DFT results

Formula & Space group & System & Theory & Shortest O-Ru interatomic distance [Å] & Shortest O-Ti interatomic distance [Å] & Distance from O to the nearest ideal Ru lattice site (vacant) [Å] \\
\hline
RuTi & Pm-3m & oxygen trapped by the titanium vacancy, O coordinated by 1 Ru and 4 Ti, one Ru atom displaced from its own site onto the Ti sublattice & r2SCAN & 2.03 & 2.04 & 1.28 \\